Calculated properties

Formula & Symmetry & Case & Theory & Remark & Result \\
\hline
rock-salt ZnO with 12.5% Ga substitution and 6.25% compensating cation vacancies (both per cation site) & - & stress-free, one quasi-random Zn39Ga6O48 cell & GGA-PBEsol & the same calculation in r2SCAN+rVV10 missed its lab check & energy relative to the wurtzite phase 131.1 meV per formula unit \\
amorphous phase of In-Ga-Zn-O with 2:1:2 cation stoichiometry & - & O atom (bonded to 1 In, 1 Ga and 2 Zn; 3.66 Å from the defect) at an O vacancy with one H 2.2 Å away (charge -1; as H on metal; the missing O was bonded to 2 In and 1 Zn; the metals nearest to the vacant site are Zn at 1.7 Å, In at 2.0 Å, In at 2.4 Å, Zn at 2.9 Å and Ga at 3.5 Å) & HSE06 on r2SCAN geometries & such values missed their lab check; a learned potential made the glass; metals trap two of the electrons, and in HSE06 such forms are almost never as stable as charge +1 & oxygen-17 quadrupolar coupling C_Q -1.53 MHz \\
amorphous In2O3 (a-In2O3) & - & In atom (bonded to 5 O at 2.07 to 2.26 Å), defect-free, quenched sample 5 & r²SCAN & such values missed their lab check, which had only other elements; a learned potential made the glass & ¹¹⁵In NQCC (C_Q) 274 MHz; quadrupolar asymmetry parameter ηQ 0.76 \\
a-InGaO (In:Ga = 1:5) & - & Ga atom (neighbours O at 1.85, 1.91, 1.92, 1.93 and 2.11 Å; nearest metal Ga at 2.82 Å; 4.23 Å from the defect) at an O vacancy (charge +1; the missing O was bonded to 1 In and 2 Ga; nearest metals In at 2.1 Å, Ga at 2.2 Å, Ga at 2.4 Å, Ga at 2.8 Å and Ga at 2.8 Å) & HSE06 on r2SCAN geometries & a learned potential made the glass; this form is never the stable one in HSE06 & atomic s spin population ρs in the PAW sphere 0.002 electrons; p component of the local spin magnetization in the PAW sphere 0.002 electrons; net spin of d character in the atom's projector augmented-wave sphere 0.001 electrons \\
amorphous HfO2 with 6.7 F atoms/nm² & - & Cl atom (bonded to Ti, and to 2 Hf of the surface) of intact adsorbed TiCl4, coverage 0.84 per nm² & HSE06 ΔSCF on r2SCAN+rVV10 geometries & not checked against measurements; one small patch, and a learned potential made the glass; the surface is metastable, as it has a lower form; a bond of the surface opens & EB(Cl 2p3/2) − EB(Cl 2p3/2, Cl bonded to Ti in TiCl4 gas) -1.35 eV \\
lithium tantalate & R3c & LiNbO3-type structure, in biaxial tension in (0001), equal strains in the plane, free along its normal & r²SCAN & not checked against measurements; the structure may change to another form before the highest stress; the functionals may not fail in the same way; in r2SCAN an instability sets in before the peak & ideal biaxial tensile strength σid (first peak in true stress) 26.8 GPa; biaxial engineering strain at peak stress 22 %; σ_ideal/M_biaxial 0.106 \\
amorphous In-Zn oxide (In:Zn = 5:1) & - & O atom (bonded to 3 In and 1 Zn; 3.86 Å from the defect) at interstitial H (charge +1; as a hydroxyl; nearest metals Zn at 2.5 Å, In at 2.6 Å, In at 2.6 Å, In at 3.0 Å and Zn at 3.2 Å) & LAK on r2SCAN geometries & such values missed their lab check; a learned potential made the glass & oxygen-17 quadrupolar coupling C_Q -3.28 MHz \\
low-density non-crystalline InGaZnO4 (mass density 5.24 g/cm³) & - & In atom (with a share of the trapped electrons; neighbours O at 2.16, 2.29, 2.30 and 2.50 Å; nearest metal In at 2.84 Å; 1.77 Å from the defect) at an O vacancy holding one H (charge -1; as H on metal; the missing O was bonded to 2 In and 1 Zn; nearest metals In at 1.5 Å, In at 1.8 Å, Zn at 2.1 Å, Ga at 3.3 Å and Zn at 3.5 Å) & r2SCAN ΔSCF & not checked against measurements; a learned potential made the glass; it may ionize in a larger cell; metals trap two of the electrons, and in HSE06 such forms are almost never as stable as charge +1; without the cell's charged background, about 0.2 eV higher per unit of positive charge & core-electron binding energy shift ΔCEBE of In 3d from the In mean in the defect-free film -0.25 eV \\
reactant complex of the gas-phase protolysis Ni(dmap)2 + N2H4 → Ni(NH2NH)(dmap) + Hdmap & - & singlet; Hdmap: 1-dimethylamino-2-propanol, dmap: 1-dimethylamino-2-propoxide & PW6B95-D3(BJ)//ωB97X-D3(BJ) & not checked against measurements & relative enthalpy ΔH at 298 K (isolated reactants taken as zero) -29.1 kJ/mol \\
O-vacancy defect near the interface between Al2SiO5 and GaN(0001) & - & 0.8 Å into the amorphous Al2SiO5 from interface 1, the Ga face, (0001), of GaN against Al2SiO5, total charge +2, reaction: H in the O vacancy + H on a nearby anion → the vacancy + H2 & HISS & one path at one site in one model; the reactants have a lower arrangement; not checked against measurements & forward activation energy 1.58 eV; reaction energy 0.99 eV \\
a-GaZnO (Ga:Zn = 2:1) & - & Ga atom (bonded to 4 O; 2.91 Å from the defect) at an O vacancy with one H 3.0 Å away (charge -1; as H on metal; the missing O was bonded to 2 Ga and 2 Zn; the metals nearest to the vacant site are Ga at 1.1 Å, Ga at 1.7 Å, Zn at 2.5 Å, Ga at 3.2 Å and Zn at 3.4 Å) & LAK on r2SCAN geometries & such values missed their lab check; a learned potential made the glass; metals trap two of the electrons; includes a lasting rearrangement of the glass & nuclear quadrupole coupling constant C_Q of ⁷¹Ga -10.4 MHz \\
TiO2(101) (anatase, clean surface) & - & ordered monolayer of the phosphonic acid C6H6F9O3P (R-PO(OH)2 → RPO3H* + H*, R = 1H,1H,2H,2H-perfluorohexyl, H* on a surface anion), 2.07 molecules per nm², 2 per cell & r2SCAN+rVV10 on rev-vdW-DF2 geometries & not checked against measurements & energy change per molecule on reaction of the gas with the uncoated surface (negative if energy is released) -2.91 eV \\
HZO & Pc & N–La complex (N(O)–La(Zr)), polar orthorhombic phase, Hf and Zr in alternate (001) planes, charge +2, on the O site with 2 Hf at 2.04 to 2.13 Å and 1 Zr at 2.17 Å, atom: N with 2 O at 1.47 to 1.48 Å, 2 Hf at 2.12 to 2.28 Å and 1 La at 3.20 Å, part of the defect & r²SCAN & - & QTAIM atomic charge of N in the ground state -0.28 e \\
Si(100)-2×1 surface saturated with H–Si–Si–OH dimers, all oriented the same way within a row & - & C atom (in a molecule with no bond to the surface; bonded to 3 H and S) of intact adsorbed MeSO3H, coverage 0.85 per nm² & PBEsol ΔSCF on r2SCAN+rVV10 geometries & not checked against measurements; the surface is metastable, as it has a lower form; at best metastable, as a reacted form is lower & C 1s core-electron binding energy shift (ΔCEBE) from C attached to 3 H and one S in gaseous MsOH -1.15 eV \\
wurtzite gallium nitride & - & Zn interstitial defect (Zn(i)), neutral, 1e20 defects/cm³, averaged over directions & HSE06 (partly with r2SCAN force constants) + T-matrix and Boltzmann transport & the same calculation in r2SCAN missed its lab check & thermal conductivity (lattice part, 200 K) 150 W m⁻¹ K⁻¹; thermal conductivity (lattice part, 400 K) 80.3 W m⁻¹ K⁻¹; thermal conductivity (lattice part, 600 K) 58.0 W m⁻¹ K⁻¹ \\
4H-silicon carbide & - & pair made of vanadium substituting for Si and B substituting for C, in its lowest form at each charge & DD-r2SCAN & not checked against measurements & relaxation volume in charge state -1 with the Fermi level at the valence band maximum 8.5 Å³; relaxation volume of the defect with charge -1, electron chemical potential at the CBM 8.0 Å³; strain derivative of the defect formation energy, dE_f/dε, for biaxial tension in the (001) plane, q = -1, EF at the VBM -274 meV/%; minimum ∂E_form/∂ε over orientations, uniaxial tension along [100] with lateral relaxation, charge state -1, Fermi level at Ev -114 meV/%; maximum strain derivative of the defect formation energy over orientations, uniaxial tension along [100], charge state -1, Fermi level at the VBM -99 meV/% \\
adsorbate-free Mo(110) & - & C atom (bonded to H, 2 C and Hf, and to Mo of the surface) of intact adsorbed Hf(MeCp)2Me(OMe), coverage 0.65 per nm² & PBEsol ΔSCF on r2SCAN+rVV10 geometries & not checked against measurements; partly dissociated, with a bond stretched by over 18%; at best metastable, as a reacted form is lower & core-level C 1s binding-energy shift (relative to C bonded to H, 2 C and Hf in gaseous Hf(MeCp)2Me(OMe), a mean over 4 such atoms, after adding the adsorbate-free surface's work function) -0.30 eV \\
a-Si3N4 surface model with NH2 and NH terminations (areal densities of 4.3 and 4.3 nm⁻², respectively) & - & band of the N-H stretch of weakly hydrogen-bonded NH bonded to Hf and two Si (one mode per cell) at the reacting site after the step N-H* + Hf(NMe2)4 → N-Hf(NMe2)3* + HNMe2, 1.2 nm² cell & rev-vdW-DF2 & such values missed their lab check in r2SCAN+rVV10; one small patch, and a learned potential made the glass; the product may have lower forms & harm. freq. 3166 1/cm \\
single Mn adatom on single-layer MoS2 with its in-plane lattice constant expanded by 1.5% in both directions & - & - & transition-state theory on r2SCAN+rVV10 & this method missed its lab check on barriers; may depend on the cell and k-mesh; assumes that the spin changes freely along the path; functionals disagree on its spin & rate constant k_hop(25 °C) per path, easiest direction 7.5e+07 s⁻¹; rate constant k_hop(100 °C) per path, easiest direction 6.3e+08 s⁻¹; rate constant k_hop(250 °C) per path, easiest direction 7.1e+09 s⁻¹; rate constant k_hop(400 °C) per path, easiest direction 2.7e+10 s⁻¹ \\
monoclinic ZrO2 & P21/c & Mo on Zr's site, charge +1, spin 1/2, about C1 symmetry, nucleus: O with 3 Zr at 2.17 to 2.29 Å, 1 Mo at 2.19 Å and 1 O at 2.43 Å, 2.19 Å from the atom with the most spin & PBEsol on HSE06 geometries & - & ¹⁷O hyperfine coupling (Axx + Ayy + Azz)/3 1.24 MHz; electron–nuclear dipolar coupling constant T for ¹⁷O (A∥ = A_iso + 2T) -2.28 MHz; eQV_zz/h at the ¹⁷O nucleus -1.91 MHz; ∫(ρ↑ − ρ↓) dV over the atom's Voronoi cell 0.011 electrons \\
SiH(CH3)3 on ruthenium(0001) with a Me-amd precoverage of 3.1 per nm² & - & 1.59 nm² cell, Me-amd: N,N'-dimethylacetamidinate & RPBE//rev-vdW-DF2 & the same calculation in rev-vdW-DF2 missed its lab check on clean surfaces & chemisorption or physisorption energy (negative if bound) 0.25 eV \\
α-cristobalite SiO2(101) surface with 4.9 single silanol groups per nm² & - & O atom (in C6H15HfO3; bonded to C and Hf; one of 3 alike) of the adsorbed product of the step O-H* + Hf(OEt)4 → O-Hf(OEt)3* + EtOH, coverage 0.61 per nm² & PBEsol ΔSCF on r2SCAN+rVV10 geometries & not checked against measurements; the product may have lower forms & core-level O 1s binding-energy shift (relative to O bonded to C and Hf in gaseous Hf(OEt)4, a mean over 4 such atoms) 0.00 eV \\
reaction Ir(C2H4)2(Cp)* → Ir(cyclo[CCHCHCHCH])(C2H4)2* + H* on Ir(211) precovered with 7.7 NH per nm² & - & 1.82 nm² cell & rev-vdW-DF2 & - & transition-state C–H bond length for the bond being broken 1.35 Å; transition-state imaginary-mode wavenumber with immobile slab atoms, sign dropped 383 1/cm; net charge on the adsorbate at the saddle point (Bader partitioning) -0.04 e; E_ZPE(TS) − E_ZPE(IS) -0.10 eV \\
Si–Si bond rupture in aqueous medium with HF2⁻ as the etching species (silicon represented by the cluster SiH(SiH3)2–SiH3) & - & 1 further explicit water, etchant at 1 mol/L, associative path & DLPNO-CCSD(T)/CBS//B3LYP-D4 plus ωB97M-V/SMD solvation & this method missed its lab check; the change with temperature is unreliable; rough, as its top isn't a saddle; with so few waters the barrier may be far off & per-bond log10 TST rate (rate in s⁻¹) for 1 M etchant at T = 80 °C -7.0 \\
Al diffusion along the Σ7 (111) twist grain boundary in fcc Cu & - & - & r²SCAN & this method missed its lab check & sum of migration energy along [3-2-1] and any defect formation energy 1.45 eV; sum of migration energy along [14-5] and any defect formation energy 1.46 eV; minimum activation energy over directions, referenced to bulk diffusion -0.43 eV; Ea,gb(min) − Ea,bulk + ΔE_seg -0.51 eV \\
NiCp(NO) adsorbed on Ni-terminated δ-Ni2Si(100) (axes b < a < c) precovered with 13.4 Si per nm² & - & 1.05 nm² cell & rev-vdW-DF2 & an adsorbed state may be short-lived & net adsorbate charge (Bader partitioning of the electron density) -2.12 e; adsorption-induced work function shift Δφ -0.56 eV; highest harmonic wavenumber of the adsorbate 3159 1/cm \\
a-GaZnO (Ga:Zn = 1:2) & - & Ga atom (bonded to 4 O; 3.24 Å from the defect) at interstitial H (charge -1; as H on metal; nearest metals Ga at 1.6 Å, Zn at 2.9 Å, Zn at 3.1 Å, Ga at 3.2 Å and Zn at 3.4 Å) & r²SCAN & not checked against measurements; a learned potential made the glass; usually not the lowest form at this charge; without the cell's charged background, about 0.2 eV higher per unit of positive charge; with the core hole its sign may differ & Ga 1s binding energy shift in the initial-state approximation, relative to the Ga mean in the pristine film -0.09 eV; initial-state Ga 1s core-level binding energy shift relative to the same atom in the defect-free structure -0.11 eV \\
bare Ni(111) substrate & - & ordered monolayer of the phosphonic acid C12H27O3P (R-PO(OH)2 → RPO3* + H2, R = dodecyl), 4.81 molecules per nm², 1 per cell & optB88-vdW on rev-vdW-DF2 geometries & not checked against measurements & energy change per molecule on reaction of the gas with the uncoated surface (negative if energy is released) -2.18 eV \\
a-GaZnO (Ga:Zn = 1:1) & - & Ga atom (with a share of the trapped electrons; neighbours O at 1.91, 1.91 and 1.94 Å; nearest metal Ga at 2.49 Å; 1.78 Å from the defect) at an O vacancy holding one H (charge -1; as H on metal; the missing O was bonded to 2 Ga and 1 Zn; nearest metals Ga at 1.2 Å, Ga at 1.8 Å, Zn at 2.1 Å, Ga at 3.4 Å and Ga at 3.7 Å) & LAK ΔSCF on r2SCAN geometries & not checked against measurements; a learned potential made the glass; metals trap two of the electrons; without the cell's charged background, about 0.2 eV higher per unit of positive charge & core-electron binding energy shift ΔCEBE of Ga 2p from the Ga mean in the defect-free film -0.27 eV \\
Ti2CN & I41/amd & Re interstitial defect (Re(i)), an ordered alloy & RPBE on r2SCAN geometries & not checked against measurements & dissolution energy of Re, referenced to bulk Re 9.50 eV \\
heavily carbon-doped BAs (F-43m, 1.1×10²¹ dopant atoms/cm³ on 3.12% of the arsenic sites) & - & periodic array of neutral dopants, at the undoped r2SCAN lattice, no spin-orbit coupling & TASK on r2SCAN geometries & not checked against measurements & doping-induced valence band edge shift (aligned at the host cores) 0.065 eV; VBM spectral weight 97 %; C contribution to the valence band maximum 1.9 %; change in CBM energy due to doping, with the host atom cores as reference 0.064 eV; conduction-band-edge spectral weight after doping 99 %; proportion of the CBM wavefunction residing on C 0.2 % \\
amorphous In-Ga oxide (In:Ga = 2:1) & - & O atom (bonded to 3 In at 2.08 to 2.19 Å), defect-free, quenched sample 8 & HSE06 on r2SCAN geometries & such values missed their lab check; a learned potential made the glass & oxygen-17 quadrupolar coupling C_Q 2.70 MHz \\